Calculated properties

SmRh2Ge2 (I4/mmm); r²SCAN; hyperbolic spectral bandwidth Δ(ħω): 0.00 eV; ⟨ε_2^inter⟩ (800–2500 nm): 30
Co3 Mn1 Ta2 (R-3m); r²SCAN; unsigned on-site spin magnetic moment (Ta, w/ SOC): 0.34 μB; unsigned on-site spin magnetic moment (Mn, w/ SOC): 2.52 μB; unsigned on-site spin magnetic moment (Co, w/ SOC): 0.78 μB; total spin magnetic moment with spin-orbit coupling: 3.77 μB per formula unit
Ag4 S1 Te2 (C2/m); r²SCAN; Fermi-level density of states g(E_F) in the presence of SOC: 0.16 per eV per atom
F6 Fr3 Ir1 (C2/m); HSE; calculated min. direct gap: 4.06 eV; calculated band gap including spin-orbit coupling: 3.57 eV; calculated min. direct gap (incl. SOC): 3.61 eV
Y10Al3Sb3 (P-62m); r²SCAN; number of 5p electrons per antimony atom in filled states: 3.8; occupied Sb 5p band center relative to the Fermi level: -3.13 eV
Ag2 N1 Sr8 (C2/m); r2SCAN+rVV10; volume scaling exponent of the magnetic moment: -0.31; incompressibility K: 18.5 GPa
Hf3Mn8Al (Cm); r²SCAN; average partial charge on hafnium by Bader partitioning: 1.20 e; average partial charge on manganese by Bader partitioning: -0.49 e; average partial charge on aluminum by Bader partitioning: 0.35 e
As1 Cu5 Pt6 (Immm); r²SCAN; distance between the nearest platinum and copper atoms: 2.54 Å; distance between the nearest platinum and arsenic atoms: 2.57 Å
BiSn3Se6 (P21/m); r2SCAN+rVV10; mean Bader atomic volume of bismuth: 25.1 Å³; mean Bader atomic volume of tin: 20.8 Å³; mean Bader atomic volume of selenium: 31.3 Å³
InGa2F9 (P321); r²SCAN; slope of E_g versus pressure: 55.0 meV/GPa; calculated hydrostatic deformation potential of the gap (dE_g/dlnV): -1.04 eV; calculated hydrostatic deformation potential of the lowest direct gap (dE/d ln V): -0.40 eV; incompressibility K: 18.9 GPa
Au2 Ca2 Zn1 (Immm); r²SCAN; shear modulus of elasticity: 21.9 GPa; tensile modulus: 58.9 GPa; Poisson's ratio: 0.34; ρ_calc: 7.82 g/cc; incompressibility K: 61.6 GPa; elastic anisotropy (universal index): 0.94
Ca4As3 (Pbam); r2SCAN+rVV10; As–As nearest-neighbor distance: 2.51 Å; distance between the nearest calcium and arsenic atoms: 2.83 Å